According to HSE06-D3(BJ)//r2SCAN+rVV10, the etch step (*Ge)(*GeH)2Ge(OH) + H2O(g) + H2O(g) → (*Ge)(*GeH)Ge(OH)2 + *GeH2 + H2O(g) (H2O breaking the Ge-Ge chain bond, with a second H2O as the proton's relay) on Ge(110), with one H on each top Ge atom (1.36 nm² cell) (remark: not checked against measurements) has a coadsorption energy E_coads of both reactant molecules (negative = bound) of -0.82 eV, an E_rxn (non-interacting products minus non-interacting reactants) of 0.99 eV, a final-state energy relative to the separated reactants (products still adsorbed) of 0.72 eV and an energy required to desorb the volatile reaction product of 0.28 eV.

According to rev-vdW-DF2, the band of the antisymmetric In-O stretch of OH bonded to In (one mode per cell) at the reacting site before the step In-O-H* + HfCl4 → In-O-HfCl3* + HCl (earlier: InMe3 binds at O-H and loses Me as CH4, then H2O replaces the grafted group's Me with OH, releasing CH4 (twice)) on low-cristobalite SiO2(101) (single-silanol coverage: 4.9 nm⁻²) (lateral cell size 1.6 nm²) has an average length of the bonds undergoing the stretching vibration of 2.026 Å.

At the ωB97M-V/C-PCM//B3LYP-D4 level, aqueous cleavage of the Si-O bond in SiF3-OH by H2O with help from H3PO4 (3 additional explicit water molecules, 1 M etchant, associative mechanism) (remark: this method missed its lab check) shows a free energy of activation ΔG_act (25 °C, max. rise from reactants or any prior minimum) of 50.1 kJ/mol and a log10 of the pseudo-first-order Eyring rate constant per bond in s⁻¹ at 25 °C and 1 mol/L etchant of 4.0.

According to LDA, 1L CuInP2Se6 (CuInP2S6 prototype) (at -4% biaxial strain, relaxed from a polar start, dipole pointing down) (remark: not checked against measurements; it has no polar well) has a calculated band gap of 0.74 eV.

According to PBEsol ΔSCF on r2SCAN+rVV10 geometries, a Cl atom (in BCl2; bonded to B) of reacted BCl3 (split into BCl2 (on Ga and O) and Cl (on Ga)) on clean β-Ga2O3(010) surface (coverage = 0.73/nm2) (remark: not checked against measurements; the surface is metastable, as it has a lower form; other products may be lower) has a Cl 2p3/2 binding energy shift relative to Cl bonded to B in gas-phase BCl3 of -1.60 eV.

According to r²SCAN, an In atom (bonded to 5 O; 3.05 Å from the defect) at an O vacancy (charge 0; the missing O was bonded to 3 In and 1 Zn; nearest metals Zn at 1.6 Å, In at 2.0 Å, In at 2.0 Å, In at 2.9 Å and In at 3.1 Å) in amorphous oxide of In and Zn in the atomic ratio 1:1 (remark: not checked against measurements; a learned potential made the glass; with the core hole its sign may differ) has an initial-state ΔBE(In 1s) vs. the In mean in the defect-free film of -0.11 eV and an initial-state ΔBE(In 1s) vs. the same atom without the defect of 0.03 eV.

According to RPBE//r2SCAN+rVV10, the reaction PH3(g) → PH2* + H* (dissociative adsorption; PH2 goes to the Al rest atom and H to the Al adatom) at an adatom and the nearest rest atom (bare Al and bare Al) on 2×2 Al-adatom reconstruction of clean AlN(0001) (periodic cell with a 1.00 nm² cross section) (remark: not checked against measurements) has an energy change on reactant adsorption (adsorbed minus separated) of -0.70 eV.

According to PBEsol, layered hexagonal (held flat) AlN with Zn on 8.33% of the cation sites and Zr on 8.33% of the cation sites (clamped to the wurtzite phase's (0001) plane at +2% biaxial strain, one quasi-random Al40Zn4Zr4N48 cell) (remark: the same calculation in HSE06 missed its lab check) has a calculated band gap (counting any defect levels) of 1.82 eV.

At the r²SCAN level, an O atom (neighbours Zn at 1.97 Å (which has 4 O), In at 2.20 Å (3 O), In at 2.23 Å (6 O), In at 2.41 Å (6 O); 2.62 Å from the defect) at an O vacancy (charge 0; the missing O was bonded to 1 In and 2 Zn; nearest metals In at 1.3 Å, Zn at 1.7 Å, Zn at 2.7 Å, Zn at 2.8 Å and Zn at 3.2 Å) in In-Ga-Zn oxide (amorphous, 5:1:6 metal atomic ratio) (remark: not checked against measurements; a learned potential made the glass; includes a lasting rearrangement of the glass; with the core hole its sign may differ) shows an initial-state ΔBE(O 1s) vs. the O mean in the defect-free film of 0.44 eV and an initial-state ΔBE(O 1s) vs. the same atom without the defect of 0.36 eV.

According to r²SCAN, a Ga atom (bonded to 5 O; 3.56 Å from the defect) at an O vacancy (charge +2; the missing O was bonded to 3 In and 1 Zn; nearest metals Zn at 2.0 Å, In at 2.2 Å, In at 2.6 Å, Zn at 2.8 Å and In at 3.2 Å) in In-Ga-Zn oxide (amorphous, 2:1:2 metal atomic ratio) (remark: such values missed their lab check; a learned potential made the glass) has a nuclear quadrupole coupling constant C_Q of ⁷¹Ga of -15.2 MHz and an asymmetry ηQ of the quadrupole coupling tensor of 0.89.

At the r2SCAN with half a core hole level, an O atom (neighbours Zn at 1.93 Å (which has 4 O), Zn at 1.97 Å (4 O), In at 2.15 Å (5 O), In at 2.24 Å (6 O)) in amorphous oxide of In and Zn in the atomic ratio 1:3 (quenched structure 6, no defects, broadening of 1 eV, energy axis shifted so the ZnO peak matches experiment) (remark: such values missed their lab check; a learned potential made the glass) shows an oxygen K-edge photoabsorption onset (defined by σ reaching 0.25 Mb) of 532.21 eV, an O K-edge XAS centroid (528–548 eV) of 538.37 eV, an O K-edge NEXAFS peak position (1st of 3) of 535.4 eV, an O K-edge absorption peak energy (2nd of 3 peaks) of 536.9 eV and a hν at O K-edge XAS peak 3 of 3 of 546.1 eV.

According to HISS, an In dangling bond (backed by two As and two O) with added F near the interface of Al2O3 on In-terminated InAs(001) (1.0 Å into the InAs from interface 1, the upper cation-terminated (001) face of InAs against Al2O3) (remark: one site in one model; the site was built around H, so may be tight; a lower structure may be missing; the passivant also bonds to other atoms; not checked against measurements) has a fluorine binding energy referenced to the free atom (Fermi energy at the InAs valence-band maximum, positive if favourable) of 3.11 eV, an energy cost of removing the bound F as a free atom with EF at mid-gap of InAs of 3.38 eV and an energy released on binding a free F atom with the Fermi level at the bottom of the InAs conduction band of 3.66 eV.